First-principles data

crystal & space group & case & method & remark & result \\
\hline
4H-SiC & P63mc & Be on Si's site next to F on C's site, 4H polytype, charge 0, spin 1/2, on the hexagonal site of Si and the quasi-cubic site of C, about C1 symmetry, nucleus: Si with 3 C at 1.83 to 1.85 Å and 1 F at 1.85 Å, 3.45 Å from the atom with the most spin & DFT-HSE06 & this charge is never the stable one; the isotropic part lacks core polarization & weakest principal silicon-29 hyperfine coupling -1.10 MHz; intermediate-magnitude principal value of the ²⁹Si hyperfine tensor -1.75 MHz; ²⁹Si A-tensor eigenvalue of greatest magnitude -17.2 MHz \\
third transition state for Si–N bond breaking in aqueous silicon nitride etching by H2O with the aid of NH3 (cluster model Si(OH)3-NHSi(OH)3) & - & 3 further explicit waters, etchant at 1 mol/L, associative path; at this point: Si-N breaks & ωB97M-V/SMD//B3LYP-D4 & - & Wiberg bond order (WBO) of the silicon–nitrogen bond to the leaving group 0.22; q_IAO(central Si) 1.89 e; q_IAO(leaving N) -1.00 e \\
a-In–Ga–Zn–O with cation ratio In:Ga:Zn = 1:3:6 & - & O atom (bonded to 1 Ga and 3 Zn at 1.88 to 2.09 Å), defect-free quenched configuration #5 & LAK on r²SCAN geometries & such values missed their lab check; a learned potential made the glass & C_Q (e²qQ/h) of ¹⁷O 2.69 MHz \\
gaseous PCl2(SH) & - & name: dichloro(sulfanyl)phosphine & G0W0@ωB97X-D3(BJ)//ωB97X-D3(BJ) & - & binding energy of occupied level 1, counted from the highest, with levels of like energy grouped 10.0 eV; binding energy of occupied level 2, counted from the highest, with levels of like energy grouped 10.6 eV; binding energy of occupied level 3, counted from the highest, with levels of like energy grouped 11.8 eV; binding energy of occupied level 4, counted from the highest, with levels of like energy grouped 12.4 eV; binding energy of occupied level 5, counted from the highest, with levels of like energy grouped 13.2 eV; binding energy of occupied level 6, counted from the highest, with levels of like energy grouped 14.3 eV \\
monoclinic zirconia & - & V_O–Cl_O pair, charge 0, spin 1/2, on the O site with 3 Zr at a mean 2.09 Å and the O site with 3 Zr at a mean 2.09 Å, about C1 symmetry, nucleus: Zr with 7 O at 2.06 to 2.25 Å, 3.36 Å from the atom with the most spin & PBEsol on HSE06 geometries & hardly checked against measurements for such a metal; the orbital term is left out, and may be large; the isotropic part lacks core polarization & Zr-91 spin-dipolar hyperfine constant A_dip (A∥ = A_iso + 2A_dip) 0.97 MHz \\
alpha-quartz silica & - & Cu_i–C_O pair, spin magnetic moments of 1 and 2 μB in charge states +2 and +1, respectively & DD-r²SCAN & may be a broken-symmetry spin state; the spin is unsure; such values missed their lab check & Eem for electron capture at q = +2 (vertical, if radiative) 6.37 eV; vertical optical transition energy for electron ionization at q = +1 9.10 eV; vertical luminescence energy for valence-band hole capture, initial defect charge +1 1.48 eV; vertical valence-band-to-defect transition energy, initial charge +2 4.21 eV \\
rearranged form of fluorinated wurtzite ZnO(10-10), with F & - & recoil ejection of O from the surface, kick 25° from the outward normal at a random open azimuth to the O atom with 3 O-Zn bonds to the surface, 1.73 Å below the highest atom, 1.34 nm² cell at 0 K & HSE06 on r²SCAN geometries & not checked against measurements & vertical dissociation energy for removing a neutral oxygen atom at fixed geometry 6.41 eV \\
hydroxylated m-HfO2(-111) surface bearing 2.3 terminal and 2.3 bridging OH plus 2.3 H2O per nm² & - & reaction O-H* + Ta(NMe2)5 → O-Ta(NMe2)4* + HNMe2 (first ligand exchange), surface supercell of 1.31 nm² & RPBE//r²SCAN+rVV10 & r2SCAN+rVV10 missed its lab check on barriers; the path ends above the lowest product, and the step's own rise may be far lower & overall barrier height, largest energy difference between any state and a later, higher one, counting desorption 2.07 eV \\
(0001) surface of β-Si3N4 bearing 6.0 NH2 and 6.0 NH per square nanometer & - & band of the antisymmetric N-H stretch of weakly hydrogen-bonded NH2 bonded to Si (one mode per cell) at the reacting site after the step N-H* + Hf(NMe2)4 → N-Hf(NMe2)3* + HNMe2, simulation cell of 1.5 nm² & r²SCAN+rVV10 & such values missed their lab check in r2SCAN+rVV10; the product may have lower forms; rough for a hydrogen-bonded group & anharmonic wavenumber estimated from a Morse potential 3438 1/cm \\
gaseous MoCpBr(CO)2 & - & - & r²SCAN-D4//ωB97X-D3(BJ) & - & spin-splitting energy E(S = 1) − E(S = 0) 6.6 kJ mol⁻¹ \\
a-In–Ga–Zn–O with cation ratio In:Ga:Zn = 2:3:1 & - & O atom (bonded to 2 In and 2 Zn at 2.03 to 2.16 Å), defect-free quenched configuration #7 & r²SCAN with semicore states & such values missed their lab check; a learned potential made the glass & C_Q (e²qQ/h) of ¹⁷O 3.06 MHz \\
a-In–Ga–Zn–O with cation ratio In:Ga:Zn = 3:1:1 & - & O atom (bonded to 3 In at 2.05 to 2.11 Å), defect-free quenched configuration #7 & r²SCAN with semicore states & such values missed their lab check; a learned potential made the glass & C_Q (e²qQ/h) of ¹⁷O 5.76 MHz \\
amorphous indium zinc oxide with an atomic In:Zn ratio of 1:5 & - & H atom (neighbours Zn at 1.82 Å (which has 3 O), In at 2.04 Å (5 O); nearest O at 2.69 and 2.75 Å) at an O vacancy holding one H (charge +1; as H on metal; the missing O was bonded to 2 In and 2 Zn; nearest metals Zn at 2.0 Å, In at 2.2 Å, Zn at 2.3 Å, In at 2.4 Å and In at 2.8 Å) & HSE06 on r²SCAN geometries & such values missed their lab check, which had only other elements; a learned potential made the glass & electric quadrupole coupling constant C_Q of the ²H nucleus 0.029 MHz; quadrupolar asymmetry parameter ηQ 0.64 \\
α-Al2O3 (0001) (hydroxylated, bridging OH: 15.3 nm⁻²) & - & C atom (in C4H10AlO4; bonded to 3 H and C; one of 2 alike) of the adsorbed product of the step O-AlMe(OiPr)* + O3 → O-Al(OiPr)(OOOMe)* (earlier: AlMe2(OiPr) monomer binds at O-H and loses Me as CH4), at a coverage of 0.73/nm² & r²SCAN on r²SCAN+rVV10 geometries & the product may have lower forms & initial-state Bader charge of C (no core hole) 0.03 e; Bader charge of C with the core hole (hole charge included) -1.10 e; Bader electrons gained by the adsorbate upon core-hole creation (overestimates the charge transfer) 0.06; spread of initial-state C 1s binding-energy shifts over like sites (maximum minus minimum) 0.07 eV \\
clean Mo(110) surface & - & gain peak (mostly the Si-H stretch of SiH bonded to three Mo) in the infrared difference spectrum (after less before, reacting groups only, field normal to the surface, 20 cm-1 line width) of the step Si2H6 → SiH3* + SiH3*, simulation cell of 1.1 nm² & r²SCAN+rVV10 & not checked against measurements; the product may have lower forms & ΔIIR gained per cell (equal-height single line) 68 km/mol \\
AlN (aluminum nitride) & - & C_N–Be_Al pair, charge 0, atom: C with 3 Al at 1.93 Å, part of the defect & DFT-r2SCAN & - & ground-state partial charge on carbon from Bader analysis -1.81 e \\
reaction [CH3][N]1[Si]2[N]([CH3])[C]12[CH3]* → cyclo[C(CH3)(NCH3)N(CH3)Si]* on Ni/Si-terminated NiSi(010) (axes b < a < c) & - & - & harmonic transition-state theory on r²SCAN+rVV10//rev-vdW-DF2 & the same calculation in rev-vdW-DF2 missed its lab check on barriers; further bonds break past the saddle & log₁₀ of the forward rate constant kf (s⁻¹) at 200 °C 8.7; log₁₀ of the forward rate constant kf (s⁻¹) at 300 °C 9.3; log₁₀ of the forward rate constant kf (s⁻¹) at 400 °C 9.7 \\
otherwise clean GaN(10-10) & - & band of the bend of GaH bonded to three N (mixed with the antisymmetric Ga-N stretch of NH bonded to three Ga; skeletal bend at NH bonded to three Ga; one mode per cell) at the reacting site before the step H* + H* → H2(g) (at two bonded surface atoms (Ga-H and N-H)), simulation cell of 1.3 nm² & r²SCAN+rVV10 & - & relative contribution of the named vibration to the band 42 % \\
Si (silicon) & - & Ag_Si, charge +1, spin 1, about Cs symmetry, nucleus: Si with 3 Si at 2.33 to 2.35 Å and 1 Ag at 2.49 Å, with the most spin & DFT-HSE06 & the ground state is unsure & local spin population from Voronoi analysis 0.318 electrons; net s-electron spin within the atom's projector augmented-wave sphere 0.013 electrons; p-projected spin magnetization within the atom's PAW sphere 0.123 electrons; d-orbital spin population in the atom's PAW sphere 0.003 electrons \\
amorphous gallium zinc oxide with an atomic Ga:Zn ratio of 5:1 & - & O atom (bonded to 3 Ga; 3.44 Å from the defect) at interstitial H (charge +1; as a hydroxyl; nearest metals Ga at 2.4 Å, Ga at 2.5 Å, Ga at 2.9 Å, Ga at 3.1 Å and Zn at 3.3 Å) & LAK on r²SCAN geometries & such values missed their lab check; a learned potential made the glass & C_Q (e²qQ/h) of ¹⁷O 5.66 MHz \\
the aqueous oxidation of the Si-Si bond of SiH(OSiH3)2-SiH3 (a cluster model of silicon's native oxide) by H2O2 with NH3 & - & 3 further explicit waters, etchant at 1 mol/L, its parts already together, multistep oxidation & PBE0-D3(BJ)/SMD//B3LYP-D4 & this method missed its lab check & complexation free energy at 25 °C (reactant complex minus separated reactants) 31.7 kJ mol⁻¹; ΔG(separated reactants → intermediate adduct) at 25 °C 24.2 kJ mol⁻¹; G_rel of TS2 (Si–O formation + Si–Si scission + O–O scission + H transfer, 25 °C, zero at isolated reactants) 46.8 kJ mol⁻¹; relative Gibbs energy of the post-reaction complex (25 °C, separated reactants as zero) -505.5 kJ mol⁻¹ \\
hexagonal lanthanum oxide & - & Zr_La–F_O pair, charge -1, spin 1/2, on the O site with 6 La at a mean 2.73 Å, about C1 symmetry, nucleus: Zr with 5 O at 2.05 to 2.20 Å, part of the defect, 4.22 Å from the atom with the most spin & r²SCAN on HSE06 geometries & the cell is far too small for this state; the isotropic part lacks core polarization; in a test radical the isotropic part was over 25% off the all-electron value & Zr-91 spin-dipolar hyperfine constant A_dip (A∥ = A_iso + 2A_dip) -1.26 MHz \\
amorphous indium gallium oxide with an atomic In:Ga ratio of 1:2 & - & In atom (with a share of the trapped electrons; neighbours O at 2.08, 2.23, 2.41 and 2.51 Å; nearest metal Ga at 2.69 Å; 1.58 Å from the defect) at an O vacancy holding one H (charge -1; as H on metal; the missing O was bonded to 1 In and 2 Ga; nearest metals Ga at 1.5 Å, In at 1.6 Å, Ga at 2.3 Å, Ga at 3.3 Å and In at 3.4 Å) & r²SCAN ΔSCF & not checked against measurements; a learned potential made the glass; metals trap two of the electrons, and in HSE06 such forms are almost never as stable as charge +1; without the cell's charged background, about 0.2 eV higher per unit of positive charge & In 3d chemical shift in binding energy, referenced to the average of all In sites in the defect-free film -0.31 eV \\
reactant complex of the gas-phase abstraction Rh(MeCp)(chd) + F → Rh(cyclo[CH2CHCHCHCHCH])(MeCp) + HF & - & doublet; chd: 1,3-cyclohexadiene & ωB97X-D3(BJ) & - & C–H separation for the bond that undergoes scission in the reaction 1.10 Å; Mayer bond order of the reaction's scissile C–H bond 0.91; r_F–H (bond formed during the reaction) 2.17 Å; Mayer bond order of the F–H bond formed in the reaction 0.00 \\
hydroxylated β-Ga2O3(010) facet with 5.8 terminal OH and 5.8 bridging OH per square nanometre & - & reaction O-H* + SiH3(NiPr2) → O-SiH3* + HNiPr2 (first ligand exchange), simulation cell of area 1.37 nm² & transition-state theory on r²SCAN+rVV10 & this method missed its lab check on barriers; other bonds change too & log_10 k(100 °C) for barrier crossing by the adsorbed reactant (k in s⁻¹) 5.8; log_10 k(200 °C) for barrier crossing by the adsorbed reactant (k in s⁻¹) 7.0; log_10 k(300 °C) for barrier crossing by the adsorbed reactant (k in s⁻¹) 7.7; log_10 k(400 °C) for barrier crossing by the adsorbed reactant (k in s⁻¹) 8.2 \\
additional N atom in a-W36Si14N50 & - & mean over sampled cells, zero-point vibrations neglected & RPBE on rescaled r²SCAN geometries & not checked against measurements; the glass itself settled at a site, which makes this unsure; a learned potential made the glass & solution energy per atom at the most stable site relative to N2 gas -0.92 eV \\
gas-phase protonolysis TS for In(CH3)3 + CH3C(O)OH → In(CH3C(O)O)(CH3)2 + CH4 & - & singlet-state reaction & ωB97X-D3(BJ) & - & imag. freq. (abs. value) 1156 1/cm; total Hirshfeld charge of the reactant 1 fragment 0.07 e \\
Rh–ring bond cleavage in adsorbed Rh(cyclo[C(CH2)CHCHCHCH]) on Rh(100), giving Rh* and cyclo[C(CH2)CHCHCHCH]* & - & - & harmonic transition-state theory on RPBE//rev-vdW-DF2 & - & base-10 logarithm of the per-site reverse rate constant in s⁻¹ at 300 °C and unit coverages 5.1 \\
amorphous indium zinc oxide with an atomic In:Zn ratio of 5:1 & - & H atom (of a hydroxyl; nearest O at 1.007 and 1.57 Å; its O has In at 2.26 Å (which has 6 O), In at 2.30 Å (5 O), In at 2.33 Å (6 O)) at interstitial H (charge +1; as a hydroxyl; nearest metals In at 2.6 Å, In at 2.7 Å, In at 2.8 Å, In at 2.9 Å and In at 3.0 Å) & DFT-r2SCAN & such values missed their lab check, which had only other elements; a learned potential made the glass & electric quadrupole coupling constant C_Q of the ²H nucleus 0.177 MHz; quadrupolar asymmetry parameter ηQ 0.03 \\
RhSi (rhodium silicide) & Pnma, no. 62 & dissolved Mo, Δμi ≤ 0 and vacancy E_f ≥ 0 as the only bounds on the rich limits, no limits from other compounds & RPBE on r²SCAN geometries & not checked against measurements & activation energy for interstitial diffusion at equilibrium under Rh-rich conditions, referenced to the most stable site 2.99 eV; activation energy for interstitial diffusion at equilibrium under Si-rich conditions, referenced to the most stable site 4.50 eV \\
ZrSiO4 & I41/amd & Y on Zr's site next to a vacancy of O, charge 0, spin 1/2, about Cs symmetry, nucleus: O with 1 Si at 1.63 Å and 2 Zr at 2.13 to 2.32 Å, 3.31 Å from the atom with the most spin, mean of 2 alike & DD-PBE0 on HSE06 geometries & this charge is never the stable one & ¹⁷O Fermi contact term -3.41 MHz; anisotropic part b of the ¹⁷O hyperfine interaction (A∥ = a_iso + 2b) -1.60 MHz; local spin population from Voronoi analysis 0.019 electrons \\
gaseous Bi(SH) & - & name: (sulfanyl)bismuth & binary-encounter-Bethe (BEB) theory on G0W0 levels//ωB97X-D3(BJ) & not checked against measurements & electron impact energy at maximum σ_ion 51 eV \\